Computed values

compound & space group & case & theory & remark & result \\
\hline
tetragonal MoNb$_2$(100) slab & I4/mmm & 8.0 Å thick film & r2SCAN meta-GGA & - & surface energy per unit area 2.92 J/m² \\
tetragonal V$_8$W(101) slab & I4/mmm & 11.3 Å thick film & SG4 & - & density of states within about 0.2 eV of the Fermi energy 1.335 states/eV per atom \\
trigonal AlNi$_4$ZnZr$_2$(10$\bar{1}$0) slab & P$\bar{3}$m1 & 14.1 Å thick film & r2SCAN meta-GGA & - & computed E$_g$ 0.00 eV \\
Na2ScSbSe4 & P2/m & Ge substituting for Sb, 1 in 4 & HSE06 hybrid DFT & doubtful: it includes the strain energy of another functional's geometry & substitution energy E$_{sub}$ 0.69 eV \\